Simulation summary

We ran r2SCAN+D3(BJ) on SnGeS<sub>2</sub>Se<sub>2</sub> (Pm) (remark: without LO-TO splitting) and found that its highest-frequency Γ mode without LO–TO splitting is 342 cm^-1.

We ran PBEsol on Rb<sub>2</sub>ClBr (P4/mmm) and found that its ε<sub>∞</sub> (isotropic average) is 2.753, its polarization-averaged long-wavelength refractive index is 1.659 and its double refraction (n<sub>e</sub> − n<sub>o</sub>) is -0.006.

In the lab, YAlO3 (perovskite, Pnma) shows a formation enthalpy of -3.7589 eV/atom (298 K). We ran MACE-MPA-0 (machine-learned potential) on yttrium orthoaluminate (Cm) and found that its formation energy from the elements is -3.2 eV/atom.

We ran PET-MAD-S 1.6 (machine-learned potential) on CdHgSSe (R3m) and found that its atomic volume is 27 Å³/atom.